DFT results

formula; space group; system; functional; remark; result
BiZn3Pd12; P4/mmm, No. 123; magnesium-for-zinc substitution (Mg_Zn) (site 2 of 2), sublattice concentration 1/6; r2SCAN meta-GGA; -; near-Fermi-level density of states (DOS, window half-width ≈ 0.4 eV) 0.727 states/eV per atom
Co3Pt4Ni; I4/mmm; neutral Ni-on-Co antisite (next to 4 Ni and 8 Pt), 32-atom cell; r²SCAN+rVV10; -; "near-Fermi-level density of states (DOS, window half-width ≈ 0.4 eV) 0.841 states/eV per atom; spin polarization ratio near the Fermi energy -61.41 %; net spin magnetisation per cell 33.33 Bohr magnetons; largest on-site spin moment 2.199 Bohr magnetons"
Al3Y9N2; P-3m1, No. 164; neutral aluminum-on-nitrogen antisite (Al_N), 28-site supercell; DFT-LDA; -; near-Fermi-level density of states (DOS, window half-width ≈ 0.4 eV) 0.691 states/eV per atom
Ga2Au2Y; Cmme, No. 67; zinc-for-gallium substitution (Zn_Ga) (4-fold site), sublattice concentration 1/12; DFT (PBEsol); -; near-Fermi-level density of states (DOS, window half-width ≈ 0.4 eV) 0.444 states/eV per atom
Al5Mo; C2/c, No. 15; lead-for-molybdenum substitution (Pb_Mo), sublattice concentration 1/6; vdW-DF3-opt1; -; near-Fermi-level density of states (DOS, window half-width ≈ 0.4 eV) 0.376 states/eV per atom
PdZn7; Fm-3m; Co substituting for Pd, 1 in 4; r2SCAN meta-GGA; doubtful; near-Fermi-level density of states (DOS, window half-width ≈ 0.4 eV) 0.233 states/eV per atom
AlGa2Pt2; P-3m1, No. 164; -; DFT (PBEsol); -; near-Fermi-level density of states (DOS, window half-width ≈ 0.4 eV) 0.202 states/eV per atom
Nb2TiSi2; P4/mbm, No. 127; germanium-for-silicon substitution (Ge_Si), sublattice concentration 1/12; rev-vdW-DF2; -; near-Fermi-level density of states (DOS, window half-width ≈ 0.4 eV) 0.391 states/eV per atom
Al3Pd4Y; R-3m, No. 166; neutral aluminum-site vacancy (V_Al) (7-fold site), 32-site supercell; HSE06 hybrid DFT; -; near-Fermi-level density of states (DOS, window half-width ≈ 0.4 eV) 0.356 states/eV per atom
CuPdCs2Cl6; I4/mmm, No. 139; neutral native cesium interstitial (Cs_i), 30-site supercell; r²SCAN+SOC; -; near-Fermi-level density of states (DOS, window half-width ≈ 0.4 eV) 0.201 states/eV per atom
In3AlSb4; P-1; -; DFT (PBEsol); -; near-Fermi-level density of states (DOS, window half-width ≈ 0.4 eV) 0.549 states/eV per atom
GaAgMg2Ba; I4mm, No. 107; lanthanum-for-barium substitution (La_Ba), sublattice concentration 1/5; r²SCAN+SOC; -; near-Fermi-level density of states (DOS, window half-width ≈ 0.4 eV) 0.640 states/eV per atom
Zn12Lu; C2/m, No. 12; gallium-for-zinc substitution (Ga_Zn) (10-fold site), sublattice concentration 1/24; DFT (PBEsol); -; near-Fermi-level density of states (DOS, window half-width ≈ 0.4 eV) 0.210 states/eV per atom
AlZrMg14; Amm2, No. 38; -; DFT (PBEsol); -; near-Fermi-level density of states (DOS, window half-width ≈ 0.4 eV) 0.494 states/eV per atom
FeV11; C2/m, No. 12; -; DFT (PBEsol); -; near-Fermi-level density of states (DOS, window half-width ≈ 0.4 eV) 1.335 states/eV per atom
Sc3Cu2Al; P4/mmm; neutral Al-on-Cu antisite, 24-atom cell; r2SCAN meta-GGA; -; near-Fermi-level density of states (DOS, window half-width ≈ 0.4 eV) 0.629 states/eV per atom
BaSrZn2Sn2; P-3m1; neutral Sn vacancy, 24-atom cell; DFT (PBEsol); -; near-Fermi-level density of states (DOS, window half-width ≈ 0.4 eV) 0.423 states/eV per atom
AsS; C2/m, No. 12; bromine-for-sulfur substitution (Br_S), sublattice concentration 1/24; optPBE-vdW; -; near-Fermi-level density of states (DOS, window half-width ≈ 0.4 eV) 0.150 states/eV per atom
LaNi4B; P-31m; P substituting for B, 1 in 6; DFT (PBEsol); -; near-Fermi-level density of states (DOS, window half-width ≈ 0.4 eV) 0.579 states/eV per atom
Ca2Mg9La; C2/m; Cu substituting for Mg (site 3 of 3), 1 in 27; SOGGA11; -; near-Fermi-level density of states (DOS, window half-width ≈ 0.4 eV) 0.672 states/eV per atom
Fe12PdPt3; Im-3m; -; r2SCAN meta-GGA; -; "near-Fermi-level density of states (DOS, window half-width ≈ 0.4 eV) 0.867 states/eV per atom; spin polarization ratio near the Fermi energy -72.51 %; largest on-site spin moment 3.098 Bohr magnetons; element-resolved orbital moment for the most magnetic element 0.063 Bohr magnetons; energy relative to the composition-weighted average of Fe3Pt and Fe3Pd in their Pm-3m forms -1.398 meV atom⁻¹"
RuIr3; C2/m; -; r²SCAN-L; -; near-Fermi-level density of states (DOS, window half-width ≈ 0.4 eV) 0.938 states/eV per atom
PdNiNb4S8; P-1, No. 2; -; HSE06 hybrid DFT; -; near-Fermi-level density of states (DOS, window half-width ≈ 0.4 eV) 0.396 states/eV per atom
L12 SnPt3; Pm-3m, No. 221; zinc-for-tin substitution (Zn_Sn), 25% Zn substitution; optB88-vdW; -; near-Fermi-level density of states (DOS, window half-width ≈ 0.4 eV) 0.535 states/eV per atom
ordered Hf0.5Ti2.5N2; P-1, No. 2; neutral titanium-site vacancy (V_Ti) (site 2 of 3), 30-site supercell; HSE06 hybrid DFT; -; near-Fermi-level density of states (DOS, window half-width ≈ 0.4 eV) 0.376 states/eV per atom
Sc2GeTe; R3m, No. 160; selenium-for-tellurium substitution (Se_Te), sublattice concentration 1/7; DFT-LDA; -; near-Fermi-level density of states (DOS, window half-width ≈ 0.4 eV) 0.407 states/eV per atom
D03 GaFe3; -; molybdenum-for-gallium substitution (Mo_Ga), sublattice concentration 1/8; DFT (PBEsol); -; "near-Fermi-level density of states (DOS, window half-width ≈ 0.4 eV) 0.962 states/eV per atom; spin polarization ratio near the Fermi energy -19.92 %; net spin magnetisation per cell 44.99 Bohr magnetons; largest on-site spin moment 2.524 Bohr magnetons"
Al11Co; P-3m1, No. 164; gallium-for-cobalt substitution (Ga_Co), sublattice concentration 1/4; r2SCAN meta-GGA; -; "near-Fermi-level density of states (DOS, window half-width ≈ 0.4 eV) 0.402 states/eV per atom; spin polarization ratio near the Fermi energy -3.37 %; largest on-site spin moment 0.687 Bohr magnetons"
NbS3-I; P-1, No. 2; chromium-for-niobium substitution (Cr_Nb) (site 1 of 2), sublattice concentration 1/8; rVV10; -; "near-Fermi-level density of states (DOS, window half-width ≈ 0.4 eV) 0.168 states/eV per atom; spin polarization ratio near the Fermi energy 5.35 %; net spin magnetisation per cell 2.999 Bohr magnetons; largest on-site spin moment 2.607 Bohr magnetons"
MgZnGa; P-6m2; Li substituting for Zn, 1 in 12; r2SCAN meta-GGA; -; near-Fermi-level density of states (DOS, window half-width ≈ 0.4 eV) 0.269 states/eV per atom
Al2RhZr; P4/mmm, No. 123; tin-for-aluminum substitution (Sn_Al), sublattice concentration 1/16; HISS; -; near-Fermi-level density of states (DOS, window half-width ≈ 0.4 eV) 0.412 states/eV per atom
AlTi2C MAX phase; -; germanium-for-carbon substitution (Ge_C), sublattice concentration 1/8; DFT-LDA; -; near-Fermi-level density of states (DOS, window half-width ≈ 0.4 eV) 0.443 states/eV per atom